First-principles data

ordered NbS₀.₅Te₀.₅Se, two-dimensional (2D) nanosheet; r²SCAN+rVV10; WF 5.49 eV
ZnTe, slab model of the (10-10) surface, thickness: approx. 11 Å; PBE+D3; theoretical band gap 1.57 eV